1. amorphous InGaZnO4, O atom (neighbours Ga at 2.03 Å (which has 5 O), In at 2.04 Å (4 O), In at 2.22 Å (6 O); 2.34 Å from the defect) at an O vacancy (charge +2; the missing O was bonded to 2 In and 1 Ga; nearest metals In at 2.3 Å, In at 2.5 Å, Ga at 3.0 Å, In at 3.2 Å and Ga at 3.4 Å): LAK with a full core hole on r²SCAN geometries (remark: such values missed their lab check; a learned potential made the glass) shift of the onset of the O K-edge absorption (relative to the same atom without the defect) -0.82 eV, shift of the centroid of the O K-edge absorption (relative to the same atom without the defect) -0.62 eV
2. amorphous oxide with a metal composition of In:Ga:Zn = 1:3:6, O atom (neighbours Ga at 1.86 Å (which has 4 O), Ga at 1.98 Å (4 O), Zn at 2.06 Å (4 O), Zn at 2.08 Å (4 O); 3.01 Å from the defect) at an O vacancy (charge 0; the missing O was bonded to 2 Ga and 1 Zn; nearest metals Ga at 1.3 Å, Ga at 1.7 Å, Zn at 2.3 Å, Ga at 3.1 Å and Zn at 3.1 Å): r²SCAN with half a core hole (remark: such values missed their lab check; a learned potential made the glass) shift of the onset of the O K-edge absorption (relative to the same atom without the defect) -0.03 eV, shift of the centroid of the O K-edge absorption (relative to the same atom without the defect) -0.07 eV
3. amorphous indium zinc oxide with an atomic In:Zn ratio of 1:3, O atom (neighbours Zn at 1.87 Å (which has 3 O), Zn at 2.00 Å (5 O), Zn at 2.01 Å (4 O), In at 2.26 Å (6 O); 3.16 Å from the defect) at an O vacancy (charge 0; the missing O was bonded to 1 In and 3 Zn; nearest metals Zn at 1.7 Å, Zn at 1.8 Å, In at 2.0 Å, Zn at 2.4 Å and In at 3.3 Å): r²SCAN with a full core hole (remark: such values missed their lab check; a learned potential made the glass) shift of the onset of the O K-edge absorption (relative to the same atom without the defect) -0.47 eV, shift of the centroid of the O K-edge absorption (relative to the same atom without the defect) 0.12 eV
4. amorphous oxide with a metal composition of In:Ga:Zn = 2:1:2, O atom (of a hydroxyl; neighbours In at 2.16 Å (which has 6 O), In at 2.31 Å (6 O); H at 0.969 Å; 0.97 Å from the defect) at interstitial H (charge +1; as a hydroxyl; nearest metals In at 2.6 Å, In at 2.7 Å, Zn at 2.7 Å, Zn at 2.8 Å and Zn at 3.0 Å): r²SCAN with a full core hole (remark: such values missed their lab check; a learned potential made the glass) shift of the onset of the O K-edge absorption (relative to the same atom without the defect) 1.64 eV, shift of the centroid of the O K-edge absorption (relative to the same atom without the defect) 0.72 eV
5. amorphous oxide with a metal composition of In:Ga:Zn = 2:1:1, O atom (neighbours Zn at 1.87 Å (which has 4 O), In at 2.16 Å (6 O), In at 2.25 Å (5 O), In at 2.26 Å (5 O); 2.75 Å from the defect) at an O vacancy (charge +2; the missing O was bonded to 3 In and 1 Zn; nearest metals In at 2.2 Å, In at 2.2 Å, In at 2.4 Å, Zn at 2.9 Å and In at 3.6 Å): LAK with a full core hole on r²SCAN geometries (remark: such values missed their lab check; a learned potential made the glass; includes a lasting rearrangement of the glass) shift of the onset of the O K-edge absorption (relative to the same atom without the defect) 0.11 eV, shift of the centroid of the O K-edge absorption (relative to the same atom without the defect) 0.25 eV
6. amorphous oxide with a metal composition of In:Ga:Zn = 1:1:2, O atom (neighbours Ga at 1.80 Å (which has 4 O), Ga at 2.06 Å (6 O), In at 2.11 Å (5 O); 3.51 Å from the defect) at an O vacancy (charge 0; the missing O was bonded to 1 In, 1 Ga and 2 Zn; nearest metals Zn at 1.6 Å, Zn at 1.7 Å, In at 2.1 Å, Ga at 2.9 Å and Ga at 3.7 Å): LAK with a full core hole on r²SCAN geometries (remark: such values missed their lab check; a learned potential made the glass; includes a lasting rearrangement of the glass) shift of the onset of the O K-edge absorption (relative to the same atom without the defect) -0.36 eV, shift of the centroid of the O K-edge absorption (relative to the same atom without the defect) -0.25 eV
7. amorphous indium zinc oxide with an atomic In:Zn ratio of 1:1, O atom (of those within 4 Å) whose 1s level changes most at an O vacancy (charge 0): r²SCAN with a full core hole (remark: such values missed their lab check; a learned potential made the glass; some sites may ionize in a larger cell; some sites aren't minima in HSE06; some sites include a lasting rearrangement of the glass) shift of the onset of the O K-edge absorption (relative to the same atom without the defect, mean over 15 sites) -0.26 eV, shift of the onset of the O K-edge absorption (relative to the same atom without the defect, lowest of 15 sites) -0.74 eV, shift of the onset of the O K-edge absorption (relative to the same atom without the defect, highest of 15 sites) 0.33 eV, scatter (1σ) of the shift of the onset of the O K-edge absorption (over 15 sites) 0.29 eV, shift of the onset of the O K-edge absorption (relative to the same atom without the defect, mean over the 5 sites where it's bonded to 2 In and 2 Zn) -0.38 eV, shift of the onset of the O K-edge absorption (relative to the same atom without the defect, mean over the 5 sites where it's bonded to 1 In and 3 Zn) 0.02 eV
8. amorphous indium gallium oxide with an atomic In:Ga ratio of 3:1, O atom (of a hydroxyl; neighbours Ga at 1.91 Å (which has 4 O), In at 2.22 Å (6 O), In at 2.27 Å (6 O); H at 0.994 Å; 0.99 Å from the defect) at interstitial H (charge +1; as a hydroxyl; nearest metals Ga at 2.3 Å, In at 2.6 Å, In at 2.8 Å, In at 3.0 Å and In at 3.0 Å): r²SCAN with half a core hole (remark: such values missed their lab check; a learned potential made the glass) shift of the onset of the O K-edge absorption (relative to the same atom without the defect) 1.79 eV, shift of the centroid of the O K-edge absorption (relative to the same atom without the defect) 1.60 eV